| compound | case | method | remark | result |
|---|---|---|---|---|
| 4H-carborundum | C–P defect pair (C_i–P_Si), 4H polytype, charge 0, spin 1/2, on the hexagonal site of Si, about Cs symmetry, nucleus: C with 4 Si at 1.85 to 1.89 Å, 3.76 Å from the atom with the most spin, mean of 2 alike | r2SCAN on HSE06 geometries | - | Voronoi spin population of the atom 0.023 electrons |
| elemental silicon | Hf interstitial defect (Hf_i), charge 0, spin 1, about C3v symmetry, nucleus: Hf with 10 Si at 2.47 to 2.82 Å, part of the defect and with the most spin | DD-PBE0 on HSE06 geometries | the ground state is unsure; sensitive to the k-mesh | Voronoi spin population of the atom 0.423 electrons |
| m-hafnium dioxide | Ru interstitial defect (Ru_i), charge -1, spin 1/2, about C1 symmetry, nucleus: Hf with 7 O at 2.11 to 2.29 Å and 1 Ru at 2.72 Å, 2.72 Å from the atom with the most spin | DFT-HSE06 | this charge is never the stable one | Voronoi spin population of the atom -0.019 electrons; d contribution to the site's PAW-sphere spin magnetisation -0.017 electrons |